formula	system	functional	remark	result
a-SiC:H with 42 at.% H (modeled as Si40C44H60)	one CO molecule, at one cell's lowest site, centred 2.3 Å from the nearest atom of the undisturbed glass, closest contact C to H 2.46 Å, at rest	r²SCAN+rVV10	the glass is a bond-switching model; for the intact gas, which may also react with the glass	Bader charge q_mol of the molecule -0.06 e; intramolecular bond length 1.140 Å; largest atomic displacement u_max (glass atoms only) 0.29 Å; E_strain (glass) 0.05 eV
OSG (SiCOH) with two methyl groups per three Si atoms (modeled as Si27C18O45H54)	one NO molecule, at one cell's bottleneck, centred 1.74 Å from the nearest atom of the undisturbed glass, closest contact O to H 2.51 Å, at the transition state	r²SCAN+rVV10	the glass is a bond-switching model; the search can miss sites where the gas takes an electron or reacts; what the saddle joins is unconfirmed; the top is approximate, as no saddle converged	Bader charge q_mol of the molecule -0.02 e; spin moment on the molecule normalized to the free-molecule value 0.99; intramolecular bond length 1.167 Å; largest atomic displacement u_max (glass atoms only) 1.27 Å; E_strain (glass) 0.12 eV